Computed values

At the r²SCAN+rVV10 level, KIrCl4 (C2/c) shows a per-atom electron population of the occupied K(3p) states of 6.0, a mean energy of the filled potassium 3p states measured from the valence band edge of -12.81 eV, a per-atom electron population of the occupied Ir(5d) states of 7.4, a mean energy of the filled iridium 5d states measured from the valence band edge of -2.19 eV, a per-atom electron population of the occupied Cl(3p) states of 5.4 and a mean energy of the filled chlorine 3p states measured from the valence band edge of -3.22 eV.